Computed values

Crystal; Space group; System; Functional; Remark; Defect formation energy [eV]
HfTiGe2O8; Immm; neutral O vacancy (next to 2 Ge and 1 Hf), 36-atom cell, from the pure elements; GGA-PBE; doubtful: it includes the strain energy of another functional's geometry; 3.99